Calculated properties

transition-state theory on ωB97M-V//r2SCAN+rVV10 run on amorphous Si3N4 with 4.3 NH2 and 4.3 NH per nm², reaction N-H* + Hf(OiPr)4 → N-Hf(OiPr)3* + iPrOH (Hf(OiPr)4 = tetraisopropoxohafnium), 2.33 nm² cell, gas at 10 Pa (remark: r2SCAN+rVV10 missed its lab check on sticking probabilities; its edge-sharing tetrahedra may be unusually reactive; one patch of a glass that a learned potential made; the slab has a lower form) finished: log10 of the net rate per site in s⁻¹, ignoring competing reactions (150 °C) = 1.5, log10 of the net rate per site in s⁻¹, ignoring competing reactions (250 °C) = 3.7, log10 of the net rate per site in s⁻¹, ignoring competing reactions (350 °C) = 3.6, log10 of the net rate per site in s⁻¹, ignoring competing reactions (450 °C) = 2.5
transition-state theory on rev-vdW-DF2//r2SCAN+rVV10 run on bare tungsten(110), reaction MoCl5 → MoCl5* (between the inhibitors) at a full inhibitor layer of ethanol (bound by EtOH → C2H5O* + ½ H2; 6.7 per nm²), less one molecule per cell,, lateral cell area 1.48 nm², under 10 Pa of gas (remark: not checked against measurements; each molecule is taken to wait as the bound ion; from a constrained structure, not a true saddle; the adsorbed precursor is ionized, so this holds only at about one per cell; the inhibitors move aside, over an unknown barrier; the reference layer relaxed to a lower form; the top may be a constrained point on the way into the layer; with estimated vibrations) finished: log10 of the net rate per site in s⁻¹, ignoring competing reactions (250 °C) = 3.4, log10 of the net rate per site in s⁻¹, ignoring competing reactions (400 °C) = 4.0, log10 of the net rate per site in s⁻¹, ignoring competing reactions (550 °C) = 3.6
transition-state theory on rev-vdW-DF2//r2SCAN+rVV10 run on bare ruthenium(0001), reaction RuCp2 → C10H9Ru* + H* (by C-H scission; RuCp2 = bis(cyclopentadienyl)ruthenium) at a full inhibitor layer of butylphosphonic acid (bound by BuPO3H2 → PC4H10O3* + ½ H2; 5.7 per nm²), lateral cell area 1.57 nm², under 10 Pa of gas (remark: not checked against measurements; a structure isn't fully relaxed; an inhibitor lifts off the surface, over an unknown barrier; from a constrained structure, not a true saddle; includes a rearrangement of the surface; the final products' energy is unknown; the inhibitors move aside, over an unknown barrier; the reference layer relaxed to a lower form; with estimated vibrations) finished: log10 of the net rate per site in s⁻¹, ignoring competing reactions (150 °C) = -52.4, log10 of the net rate per site in s⁻¹, ignoring competing reactions (250 °C) = -42.5, log10 of the net rate per site in s⁻¹, ignoring competing reactions (350 °C) = -35.7
transition-state theory on rev-vdW-DF2//r2SCAN+rVV10 run on bare Mo(110), reaction [C5H7O2]* + Mo(PhEt)2 → [C5H7O2]Mo(PhEt)* + PhEt (Mo(PhEt)2 = bis(ethylbenzene)molybdenum) at a full inhibitor layer of acetylacetone (enol) (bound by Hacac → C5H7O2* + ½ H2; 3.3 per nm²), 1.54 nm² cell, gas at 10 Pa (remark: not checked against measurements; from a constrained structure, not a true saddle; the true top may be higher; with estimated vibrations) finished: log10 of the net rate per site in s⁻¹, ignoring competing reactions (150 °C) = -18.3, log10 of the net rate per site in s⁻¹, ignoring competing reactions (250 °C) = -14.5, log10 of the net rate per site in s⁻¹, ignoring competing reactions (350 °C) = -12.0
transition-state theory on HSE06-D3(BJ)//r2SCAN+rVV10 run on amorphous Al2O3 with 7.2 OH per nm², reaction MoO2Br2 → MoO2Br* + Br* at a full inhibitor layer of acetylacetone (enol) (bound by Hacac + OH* → C5H7O2* + H2O; 3.6 per nm²), less one molecule per cell,, 1.11 nm² cell, gas at 10 Pa (remark: not checked against measurements; a product has no bond to the surface, and might desorb; from a constrained structure, not a true saddle; one patch of a glass that a learned potential made; the product can fall back, so it assumes a further step that takes 1 s; the slab has a lower form; with estimated vibrations) finished: log10 of the net rate per site in s⁻¹, ignoring competing reactions (250 °C) = -1.1, log10 of the net rate per site in s⁻¹, ignoring competing reactions (400 °C) = -3.9, log10 of the net rate per site in s⁻¹, ignoring competing reactions (550 °C) = -5.7
transition-state theory on optB88-vdW//r2SCAN+rVV10 run on Cu2O(100) with 5.6 bridging OH per nm² (a model of copper's native oxide), reaction O-[C4H12NSi]* + MoCl5 → O-MoCl4* + [C4H12NSi]Cl at a full inhibitor layer of bis(dimethylamino)dimethylsilane (bound by SiMe2(NMe2)2 + H* → SiC4H12N* + C2H7N; 1.4 per nm²), less one molecule per cell,, 1.43 nm² cell, gas at 10 Pa (remark: not checked against measurements; with estimated vibrations) finished: log10 of the net rate per site in s⁻¹, ignoring competing reactions (250 °C) = -14.4, log10 of the net rate per site in s⁻¹, ignoring competing reactions (400 °C) = -8.2, log10 of the net rate per site in s⁻¹, ignoring competing reactions (550 °C) = -4.2
transition-state theory on r2SCAN+rVV10 run on bare Ir(111), reaction MoO2Cl2 → MoO2Cl* + Cl*, 1.02 nm² cell, gas at 10 Pa (remark: this method missed its lab check on sticking probabilities; a higher saddle may lie on the way; the adsorbed molecule has a nearly broken bond; the product can fall back, so it assumes a further step that takes 1 s) finished: log10 of the net rate per site in s⁻¹, ignoring competing reactions (150 °C) = 3.7, log10 of the net rate per site in s⁻¹, ignoring competing reactions (250 °C) = 3.2, log10 of the net rate per site in s⁻¹, ignoring competing reactions (350 °C) = 2.8, log10 of the net rate per site in s⁻¹, ignoring competing reactions (450 °C) = 2.4
transition-state theory on optB88-vdW//r2SCAN+rVV10 run on bare copper(111), reaction Si(nBu)(OH)3 → Si(nBu)(OH)2* + OH* (Si(nBu)(OH)3 = butyltrihydroxysilane), lateral cell area 0.88 nm², under 10 Pa of gas (remark: r2SCAN+rVV10 missed its lab check on sticking probabilities; crowded by its periodic images; the product can fall back, so it assumes a further step that takes 1 s; with estimated vibrations) finished: log10 of the net rate per site in s⁻¹, ignoring competing reactions (150 °C) = -15.6, log10 of the net rate per site in s⁻¹, ignoring competing reactions (250 °C) = -15.5, log10 of the net rate per site in s⁻¹, ignoring competing reactions (350 °C) = -15.4, log10 of the net rate per site in s⁻¹, ignoring competing reactions (450 °C) = -15.3
transition-state theory on rev-vdW-DF2//r2SCAN+rVV10 run on amorphous SiO2 with 4.1 OH per nm², reaction O-H* + Ru(EtCp)2 → O-Ru(EtCp)* + EtCpH (Ru(EtCp)2 = bis(ethylcyclopentadienyl)ruthenium) at a full inhibitor layer of (dimethylamino)trimethylsilane (bound by SiMe3(NMe2) + H* → SiC3H9* + C2H7N; 2.8 per nm²), 1.45 nm² cell, gas at 10 Pa (remark: not checked against measurements; a higher saddle may lie on the way; an unconfirmed saddle; one patch of a glass that a learned potential made; the slab has a lower form; with estimated vibrations) finished: log10 of the net rate per site in s⁻¹, ignoring competing reactions (150 °C) = -48.0, log10 of the net rate per site in s⁻¹, ignoring competing reactions (250 °C) = -39.5, log10 of the net rate per site in s⁻¹, ignoring competing reactions (350 °C) = -33.6
transition-state theory on r2SCAN+rVV10 run on clean TiN(100), reaction Zr(NMe2)4 → C8H23N4Zr* + H* (by C-H scission, with the H going to the surface's N; Zr(NMe2)4 = tetrakis(dimethylamido)zirconium), lateral cell area 1.16 nm², under 10 Pa of gas (remark: this method missed its lab check on sticking probabilities; the product can fall back, so it assumes a further step that takes 1 s; with estimated vibrations) finished: log10 of the net rate per site in s⁻¹, ignoring competing reactions (150 °C) = -13.8, log10 of the net rate per site in s⁻¹, ignoring competing reactions (250 °C) = -11.5, log10 of the net rate per site in s⁻¹, ignoring competing reactions (350 °C) = -9.9, log10 of the net rate per site in s⁻¹, ignoring competing reactions (450 °C) = -8.7
transition-state theory on ωB97M-V//r2SCAN+rVV10 run on hydroxylated monoclinic ZrO2(-111), with 4.5 bridging OH per nm², reaction [C2H3O2]* + MoO2Cl2 → Cl* + [C2H3O2]MoO2Cl* at a full inhibitor layer of acetic acid (bound by AcOH + OH* → C2H3O2* + H2O; 4.5 per nm²), less one molecule per cell,, 1.33 nm² cell, gas at 10 Pa (remark: not checked against measurements; from a constrained structure, not a true saddle; in the adsorbed product the ligand only bridges to the surface; the constraint may raise the top; the product can fall back, so it assumes a further step that takes 1 s; with estimated vibrations) finished: log10 of the net rate per site in s⁻¹, ignoring competing reactions (250 °C) = -14.3, log10 of the net rate per site in s⁻¹, ignoring competing reactions (400 °C) = -11.1, log10 of the net rate per site in s⁻¹, ignoring competing reactions (550 °C) = -10.1
transition-state theory on optB88-vdW//r2SCAN+rVV10 run on bare Pt(111), reaction [C2H3O2]* + MoCl5 → Cl* + [C2H3O2]MoCl4* at a full inhibitor layer of acetic acid (bound by AcOH → C2H3O2* + ½ H2; 7.2 per nm²), less one molecule per cell,, 1.67 nm² cell, gas at 10 Pa (remark: not checked against measurements; a product has no bond to the surface, and might desorb; each molecule is taken to wait as the bound ion; the adsorbed precursor is ionized, so this holds only at about one per cell; the product can fall back, so it assumes a further step that takes 1 s; with estimated vibrations) finished: log10 of the net rate per site in s⁻¹, ignoring competing reactions (250 °C) = 0.7, log10 of the net rate per site in s⁻¹, ignoring competing reactions (400 °C) = -2.2, log10 of the net rate per site in s⁻¹, ignoring competing reactions (550 °C) = -4.3
transition-state theory on r2SCAN+rVV10 run on amorphous Ta₂O₅ surface with an OH density of 4.7 nm⁻², reaction O-H* + Mo(NtBu)2(NMe2)2 → O-Mo(NtBu)(NHtBu)(NMe2)2* (Mo(NtBu)2(NMe2)2 = bis(tert-butylimido)bis(dimethylamido)molybdenum), lateral cell area 1.27 nm², under 10 Pa of gas (remark: this method missed its lab check on sticking probabilities; a lower, reacted state exists; crowded by its periodic images; one patch of a glass that a learned potential made; the product can fall back, so it assumes a further step that takes 1 s; the slab has a lower form; with estimated vibrations) finished: log10 of the net rate per site in s⁻¹, ignoring competing reactions (150 °C) = 0.7, log10 of the net rate per site in s⁻¹, ignoring competing reactions (250 °C) = -0.1, log10 of the net rate per site in s⁻¹, ignoring competing reactions (350 °C) = -2.9, log10 of the net rate per site in s⁻¹, ignoring competing reactions (450 °C) = -5.0
transition-state theory on r2SCAN+rVV10 run on amorphous HfO₂ surface with an OH density of 6.7 nm⁻², reaction O-H* + HfCl4 → O-HfCl3* + HCl at a full inhibitor layer of trimethoxy(phenyl)silane (bound by SiPh(OMe)3 + H* → SiC8H11O2* + CH4O; 2.5 per nm²), less one molecule per cell,, lateral cell area 1.19 nm², under 10 Pa of gas (remark: not checked against measurements; one patch of a glass that a learned potential made; the reference layer relaxed to a lower form; with estimated vibrations) finished: log10 of the net rate per site in s⁻¹, ignoring competing reactions (150 °C) = -7.2, log10 of the net rate per site in s⁻¹, ignoring competing reactions (250 °C) = -3.4, log10 of the net rate per site in s⁻¹, ignoring competing reactions (350 °C) = -0.7
transition-state theory on rev-vdW-DF2//r2SCAN+rVV10 run on pristine C54-TiSi₂(001), reaction MoO2Cl2 → MoO2Cl* + Cl* at a full inhibitor layer of butanethiol (bound by BuSH → C4H9S* + H*; 5.1 per nm²), less one molecule per cell,, lateral cell area 1.57 nm², under 10 Pa of gas (remark: not checked against measurements; from a constrained structure, not a true saddle; other bonds change too; the product can fall back, so it assumes a further step that takes 1 s; the slab has a lower form; with estimated vibrations) finished: log10 of the net rate per site in s⁻¹, ignoring competing reactions (250 °C) = 3.1, log10 of the net rate per site in s⁻¹, ignoring competing reactions (400 °C) = 0.8, log10 of the net rate per site in s⁻¹, ignoring competing reactions (550 °C) = -1.8
transition-state theory on HSE06-D3(BJ)//r2SCAN+rVV10 run on amorphous MoO₃ with 4.1 × 10¹⁴ OH/cm² (model of Mo native oxide), reaction MoCl5 → MoCl4* + Cl*, lateral cell area 1.46 nm², under 10 Pa of gas (remark: r2SCAN+rVV10 missed its lab check on sticking probabilities; an upper limit; from a constrained structure, not a true saddle; its electronic state is in doubt; one patch of a glass that a learned potential made; the product can fall back, so it assumes a further step that takes 1 s; with estimated vibrations) finished: log10 of the net rate per site in s⁻¹, ignoring competing reactions (150 °C) = 0.0, log10 of the net rate per site in s⁻¹, ignoring competing reactions (250 °C) = -2.6, log10 of the net rate per site in s⁻¹, ignoring competing reactions (350 °C) = -4.4, log10 of the net rate per site in s⁻¹, ignoring competing reactions (450 °C) = -5.7